First-principles data

We ran LAK on r²SCAN geometries on a Ga atom (bonded to 5 O; to 6 O without the defect; 2.21 Å from the defect) at an O vacancy holding one H (charge +1; as H on metal; the missing O was bonded to 2 In, 1 Ga and 1 Zn; nearest metals In at 2.1 Å, Zn at 2.2 Å, Ga at 2.2 Å, In at 2.8 Å and Ga at 3.3 Å) in a-InGaZnO4 model prepared by cooling at 3 K/ps (remark: such values missed their lab check; a learned potential made the glass; includes a lasting rearrangement of the glass) and found that its ⁷¹Ga quadrupole coupling C_Q (eQV_zz/h) is -13.7 MHz.
We ran LAK on r²SCAN geometries on a Ga atom (bonded to 4 O at 1.85 to 1.93 Å) in amorphous Ga2O3 (defect-free, quenched sample 3) (remark: such values missed their lab check; a learned potential made the glass) and found that its ⁷¹Ga quadrupole coupling C_Q (eQV_zz/h) is 24.7 MHz.
When a Ga atom (bonded to 4 O at 1.86 to 1.87 Å) in non-crystalline Ga-Zn oxide of metal composition Ga:Zn = 1:1 (defect-free quenched configuration #2) is calculated with r²SCAN (remark: such values missed their lab check; a learned potential made the glass), the ⁷¹Ga quadrupole coupling C_Q (eQV_zz/h) is -7.9 MHz and the quadrupole asymmetry parameter η is 0.76.
We ran r²SCAN on a Ga atom (bonded to 4 O; 2.59 Å from the defect) at interstitial H (charge -1; as a hydroxyl; nearest metals Ga at 2.4 Å, Zn at 2.6 Å, Ga at 2.6 Å, Ga at 2.6 Å and In at 2.9 Å) in amorphous 2:1:1 indium-gallium-zinc oxide (remark: such values missed their lab check; a learned potential made the glass; the structure isn't a minimum in HSE06; metals trap two of the electrons, and in HSE06 such forms are almost never as stable as charge +1; includes a lasting rearrangement of the glass) and found that its ⁷¹Ga quadrupole coupling C_Q (eQV_zz/h) is -7.5 MHz and its quadrupole asymmetry parameter η is 0.47.
When a Ga atom (bonded to 4 O; 3.60 Å from the defect) at interstitial H (charge -1; as H on metal; nearest metals Zn at 1.5 Å, Ga at 2.1 Å, In at 3.3 Å, Zn at 3.4 Å and Ga at 3.5 Å) in amorphous 1:2:1 indium-gallium-zinc oxide is calculated with LAK on r²SCAN geometries (remark: such values missed their lab check; a learned potential made the glass; usually not the lowest form at this charge; includes a lasting rearrangement of the glass), the ⁷¹Ga quadrupole coupling C_Q (eQV_zz/h) is -14.8 MHz.
When a Ga atom (bonded to 5 O; to 4 O without the defect; 2.36 Å from the defect) at interstitial H (charge -1; as a hydroxyl; nearest metals Ga at 2.4 Å, Zn at 2.6 Å, In at 3.0 Å, Ga at 3.1 Å and Zn at 3.3 Å) in amorphous 1:3:2 indium-gallium-zinc oxide is calculated with r²SCAN (remark: such values missed their lab check; a learned potential made the glass; metals trap two of the electrons, and in HSE06 such forms are almost never as stable as charge +1; includes a lasting rearrangement of the glass), the ⁷¹Ga quadrupole coupling C_Q (eQV_zz/h) is 15.2 MHz and the quadrupole asymmetry parameter η is 0.78.
We ran r²SCAN on a Ga atom (bonded to 5 O at 1.88 to 2.09 Å) (the lower in coupling of 2 such) in non-crystalline In-Ga oxide of metal composition In:Ga = 1:1 (defect-free quenched configuration #1) (remark: such values missed their lab check; a learned potential made the glass) and found that its ⁷¹Ga quadrupole coupling C_Q (eQV_zz/h) is -19.2 MHz and its quadrupole asymmetry parameter η is 0.23.